1. orthorhombic intermetallic MgZr2 (Cmcm): r2SCAN ΔH_f 0.03 eV per atom
2. tetragonal bismuth copper aluminum selenide (BiCu2AlSe4) (I-42m): r²SCAN+rVV10 ΔH_f -0.45 eV per atom
3. hexagonal intermetallic Sc3Ni2Cu3 (P-62m): r2SCAN ΔH_f -0.29 eV per atom
4. Au2SnP2 (Cmcm): r2SCAN ΔH_f -0.13 eV per atom
5. trigonal ordered Hg0.2Cd0.8Se (P3m1): r²SCAN+rVV10 ΔH_f -0.62 eV per atom
6. orthorhombic NaGaCl2F2 (Cmcm): r2SCAN ΔH_f -2.27 eV per atom
7. tetragonal intermetallic CrPdPt6 (P4/mmm): r2SCAN ΔH_f -0.20 eV per atom
8. HoZnAsO (P4/nmm): r2SCAN ΔH_f -2.06 eV per atom
9. La6C3F2 (C2/m): r2SCAN ΔH_f -1.27 eV per atom
10. orthorhombic vanadium oxydibromide (VOBr2) (Immm): r²SCAN+U+rVV10 ΔH_f -1.45 eV per atom
11. rhombohedral potassium strontium niobium chloride (K2SrNb6Cl18) (R-3): r2SCAN ΔH_f -1.82 eV per atom
12. MnFe14Co (Cmmm): r2SCAN ΔH_f 0.00 eV per atom
13. trigonal tantalum carbide (Ta3C2) (P-3m1): r2SCAN ΔH_f -0.69 eV per atom
14. C14H21N3OS (P-1): r²SCAN+rVV10 ΔH_f -0.15 eV per atom
15. NiIrGa (Cm): r2SCAN ΔH_f -0.30 eV per atom
16. RbGdBeS3 (Cmcm): r²SCAN+rVV10 ΔH_f -1.78 eV per atom
17. trigonal cesium thallium neptunium bromide (CsTlNpBr6) (P-31c): r²SCAN+U ΔH_f -1.60 eV per atom
18. tetragonal lanthanum rhodium sulfide (La5RhS4) (I4/mmm): r²SCAN+rVV10 ΔH_f -2.09 eV per atom
19. triclinic thallium copper hafnium bromide (TlCu2HfBr8) (P-1): r²SCAN+rVV10 ΔH_f -0.96 eV per atom
20. tetragonal calcium lanthanum copper oxide (CaLa2Cu2O6) (I4/mmm): r2SCAN ΔH_f -2.55 eV per atom
21. monoclinic sodium beryllium gallium chloride (NaBeGaCl4) (P21/m): r2SCAN ΔH_f -1.52 eV per atom
22. tetragonal barium neodymium copper oxide (Ba4Nd2Cu2O9) (P-4n2): r2SCAN ΔH_f -2.62 eV per atom
23. tetragonal LiCeOTe (P4/nmm): r2SCAN ΔH_f -2.45 eV per atom
24. triclinic C24H16N8O12 (P-1): r²SCAN+rVV10 ΔH_f -0.15 eV per atom
25. cubic intermetallic TiCrRhAl (F-43m): r2SCAN ΔH_f -0.59 eV per atom
26. monoclinic samarium copper sulfide (SmCuS2) (P21/c): r2SCAN ΔH_f -1.62 eV per atom
27. monoclinic K2UGeS4 (P2/m): r²SCAN+rVV10 ΔH_f -1.34 eV per atom
28. triclinic C16H14CdO7 (P-1): r²SCAN+rVV10 ΔH_f -0.41 eV per atom
29. monoclinic intermetallic Ca3Ag4Al2 (C2/m): r2SCAN ΔH_f -0.29 eV per atom
30. CePu2O6 (P-3m1): r²SCAN+U ΔH_f -3.67 eV per atom
31. C11H15ClN4 (P21): r²SCAN+rVV10 ΔH_f -0.09 eV per atom
32. hexagonal K2ThSi3O9 (P63/m): r2SCAN ΔH_f -3.11 eV per atom